{"compound": "BaSrCoNiO5", "space_group": "No. 47", "method": "GGA-PBEsol", "remark": "doubtful: it includes the strain energy of another functional's geometry", "ΔH_mix relative to Sr2CoNiO5 (P4/mmm) and Ba2CoNiO5 (P4/mmm) [meV/atom]": 7.056}